DFT results

KIrS2 (space group P-3m1) / PBEsol / enthalpy of formation: -0.8 eV/atom
Al5In2P5Sb2 (space group R3m), under uniaxial strain of +3% in the [11-20] direction, other dimensions fixed / PBEsol / ΔE vs. the undeformed cell: 7.822 meV/atom / σ (uniaxial, tension positive): 3.391 GPa